[r²SCAN] Ba₈ZnGa₂(110) in C2/m, No. 12, 5.5-Å-thick slab: work function = 2.24 eV
[r²SCAN] CaYPt₄In₂(112̄0) in P6̄m2, No. 187, 11.3-Å-thick slab: work function = 3.93 eV